Simulation summary

With HSE06, we obtain for interstitial oxygen near the interface between amorphous SiO$_2$ and amorphous InGaZnO$_4$ in model 2 (amorphous InGaZnO$_4$ side of interface 2, depth 1.1 Å, bound to 2 In and 1 Zn in the +2 charge state, 2 In and 1 Zn in the -2 state) (remark: one site in one model; the glass itself may hold the carrier; the defect moves or rebonds away from this site; not converged with the cell's size; this method missed its lab check) a thermodynamic transition level ε(0/-2) relative to the valence band maximum of amorphous InGaZnO$_4$ of 1.87 eV, a thermodynamic transition level (0/-2), energy below the conduction band minimum of amorphous InGaZnO$_4$ of 0.75 eV, a thermodynamic transition level ε(0/-2) relative to the valence band maximum of amorphous SiO$_2$ of 2.60 eV and a thermodynamic transition level (0/-2), energy below the conduction band minimum of amorphous SiO$_2$ of 4.87 eV.